Formula & Space group & System & Theory & Remark & Result \\
\hline
Al3NPAs & P3m1 & +1.2% uniaxial strain along [0001] & r2SCAN+D4 & - & strain energy per atom 1.681 meV/atom; uniaxial stress (tension positive) 2.593 GPa \\
cubic CdCsCl$_3$ & Pm$\bar{3}$m, No. 221 & +1.5% biaxial strain in the (001) plane & BLYP & - & strain energy per atom 2.074 meV/atom; mean biaxial stress (tension positive) 0.672 GPa \\
AlGa$_3$P$_3$As & Cm, No. 8 & +1.5% biaxial strain in the (001) plane & GFN1-xTB (tight binding) & - & strain energy per atom 3.571 meV/atom; mean biaxial stress (tension positive) 1.685 GPa \\
Al & Fm$\bar{3}$m, No. 225 & +2% uniaxial strain along [111] & PET-OMAD-S (machine-learned potential) & - & strain energy per atom 2.077 meV/atom; uniaxial stress (tension positive) 1.994 GPa \\
YAl4N5 & R-3m & +2% biaxial strain in the (10-10) plane & DFT (PBE) & - & strain energy per atom 10.70 meV/atom; mean biaxial stress (tension positive) 8.658 GPa \\
Al$_2$O$_3$ & R3m, No. 160 & +1.5% biaxial strain in the (0001) plane, other dimensions held & revTPSS & - & strain energy per atom 7.074 meV/atom; mean biaxial stress (tension positive) 8.447 GPa \\
Sn2Ge3Si7 & Cm & +3% uniaxial strain along [001] & GFN1-xTB (tight binding) & - & strain energy per atom 7.739 meV/atom; uniaxial stress (tension positive) 3.347 GPa \\
Zr$_2$SrBaO$_6$ & Pmm2, No. 25 & -1.5% biaxial strain in the (001) plane & DFT (PBE) & - & strain energy per atom 6.271 meV/atom; mean biaxial stress (tension positive) -4.409 GPa \\
HfZr2TiN4 & Pmm2 & +1% biaxial strain in the (001) plane & PET-MAD-S 1.6 (machine-learned potential) & - & strain energy per atom 3.943 meV/atom; mean biaxial stress (tension positive) 5.512 GPa \\
LaRbF$_4$ & R$\bar{3}$m, No. 166 & +1.6% biaxial strain in the (0001) plane & DFT-LDA & - & strain energy per atom 2.754 meV/atom; mean biaxial stress (tension positive) 1.898 GPa \\
NbZrHf$_2$O$_8$ & Pmm2, No. 25 & +1.5% biaxial strain in the (001) plane & SevenNet-l3i5 (machine-learned potential) & - & strain energy per atom 8.312 meV/atom; mean biaxial stress (tension positive) 7.689 GPa \\
GeSi$_3$C$_3$Sn & P3m1, No. 156 & +3% biaxial strain in the (0001) plane, other dimensions held & PET-OMAD-S (machine-learned potential) & - & strain energy per atom 22.68 meV/atom; mean biaxial stress (tension positive) 8.225 GPa \\
V$_2$NiS$_4$ & C2/m, No. 12 & +1.12% shear strain between [100] and [010] & PET-OMat-S (machine-learned potential) & - & strain energy per atom 0.238 meV/atom; τ$_{shear}$ 0.468 GPa \\
AlSc$_4$N$_5$ & Immm, No. 71 & +0.8% biaxial strain in the (010) plane & DFT (PBEsol) & - & strain energy per atom 1.826 meV/atom; mean biaxial stress (tension positive) 3.620 GPa \\
CdYRbN$_2$ & P222, No. 16 & +2.4% biaxial strain in the (100) plane & PET-OMAD-S (machine-learned potential) & - & strain energy per atom 7.695 meV/atom; mean biaxial stress (tension positive) 2.062 GPa \\
Re2RuPtSi2 & Pmn21 & +0.8% biaxial strain in the (010) plane & MACE-MPA-0 (machine-learned potential) & - & strain energy per atom 1.043 meV/atom; mean biaxial stress (tension positive) 1.456 GPa \\
paraelectric TaLiO$_3$ & - & -0.75% uniaxial strain along [1-100] & PW91 & - & strain energy per atom 0.431 meV/atom; uniaxial stress (tension positive) -1.718 GPa \\
Sn$_3$Ti$_5$ & P6$_3$/mcm, No. 193 & -1.2% biaxial strain in the (0001) plane & PET-OMat-S (machine-learned potential) & - & strain energy per atom 4.624 meV/atom; mean biaxial stress (tension positive) -3.291 GPa \\
Mg$_2$BaP$_2$ & P$\bar{3}$m1, No. 164 & +2.4% biaxial strain in the (10-10) plane, other dimensions held & AM05 & - & strain energy per atom 11.19 meV/atom; mean biaxial stress (tension positive) 2.820 GPa \\
Ge$_3$SiO$_8$ & P2, No. 3 & +1.5% uniaxial strain along [100] & CHGNet 0.3.0 (machine-learned potential) & - & strain energy per atom 1.506 meV/atom; uniaxial stress (tension positive) 3.571 GPa \\
cinnabar-type HgSe & P3$_1$21, No. 152 & +4.5% biaxial strain in the (10-10) plane & r2SCAN+D3(BJ) & - & strain energy per atom 11.62 meV/atom; mean biaxial stress (tension positive) 1.453 GPa \\
fergusonite YNbO4 & C2/c & -0.8% uniaxial strain along [100] & DFT (PBEsol) & - & strain energy per atom 0.415 meV/atom; uniaxial stress (tension positive) -1.308 GPa \\
InGaPAs & R3m & +1.5% biaxial strain in the (0001) plane & GFN1-xTB (tight binding) & - & strain energy per atom 3.812 meV/atom; mean biaxial stress (tension positive) 1.632 GPa \\
SnGe$_2$Si$_3$N$_8$ & Pm, No. 6 & -1.2% biaxial strain in the (001) plane & MACE-MPA-0 (machine-learned potential) & - & strain energy per atom 3.079 meV/atom; mean biaxial stress (tension positive) -3.437 GPa \\
Bi$_2$Sb$_4$Te$_9$ & - & 2D slab, +1% biaxial strain in its plane & PET-MAD-S 1.6+D3(BJ) (machine-learned potential) & - & strain energy per atom 1.251 meV/atom; mean normal membrane stress (tension positive) 0.624 N/m \\
Al$_2$Sc$_3$N$_5$ & R$\bar{3}$m, No. 166 & -4.5% biaxial strain in the (0001) plane & DFT (PBE) & - & strain energy per atom 75.14 meV/atom; mean biaxial stress (tension positive) -28.13 GPa \\
PdPt$_3$Si$_4$ & Pm, No. 6 & +2% biaxial strain in the (010) plane, other dimensions held & DFT (PBEsol) & doubtful & strain energy per atom 14.51 meV/atom \\
zinc-blende GaAs & F$\bar{4}$3m, No. 216 & +1% biaxial strain in the (001) plane & GFN1-xTB (tight binding) & - & strain energy per atom 1.204 meV/atom; mean biaxial stress (tension positive) 0.794 GPa \\
NaLiNb2O6 & R3 & -1.5% biaxial strain in the (11-20) plane & DFT (PBEsol) & - & strain energy per atom 2.789 meV/atom; mean biaxial stress (tension positive) -2.212 GPa \\
Ti$_3$ZrSi$_8$ & Amm2, No. 38 & +1.5% uniaxial strain along [100] & PET-MAD-S 1.6 (machine-learned potential) & - & strain energy per atom 2.226 meV/atom; uniaxial stress (tension positive) 3.226 GPa \\
Zr$_2$PbBaO$_6$ & Pmm2, No. 25 & +1.5% uniaxial strain along [001] & vdW-DF & - & strain energy per atom 1.332 meV/atom; uniaxial stress (tension positive) 1.679 GPa \\
vacancy-ordered double perovskite PtCs$_2$Cl$_6$ & - & -0.75% biaxial strain in the (001) plane & DFT (PBEsol) & - & strain energy per atom 0.320 meV/atom; mean biaxial stress (tension positive) -0.158 GPa \\